DFT results

We ran rev-vdW-DF2 on CH2CNH adsorbed on Pt(111) and found that its minimum adsorbate–surface C–Pt distance is 2.03 Å, its minimum adsorbate–surface N–Pt distance is 2.04 Å, its maximum C-H bond length within the adsorbate is 1.10 Å, its adsorbate C–C bond length is 1.45 Å, its intramolecular C–N bond length of the adsorbed species is 1.33 Å and its intramolecular N–H bond length of the adsorbed species is 1.03 Å.